1. baddeleyite (zirconium oxide), Si_Zr–Nb_Zr center, charge -1, spin 1, about C1 symmetry, nucleus: Nb with 7 O at 2.15 to 2.30 Å, part of the defect and with the most spin: r²SCAN on HSE06 geometries (remark: transition-metal guests' couplings missed their lab check; the orbital term is left out, and may be large; in a test radical the isotropic part was over 25% off the all-electron value) axial ⁹³Nb hyperfine coupling b (A∥ = a + 2b) 24.1 MHz